DFT results

Calculations on the fcc Cu Σ11 (113)[1-10] symmetric tilt GB with S at the boundary (substituting for Cu, 3.14 solute atoms per nm²) with DFT (r2SCAN) yield a shortest sulfur-copper distance of 2.39 Å, a net Bader charge of the S solute atom of -0.76 e and an expansion normal to the boundary relative to the clean boundary of 0.02 Å.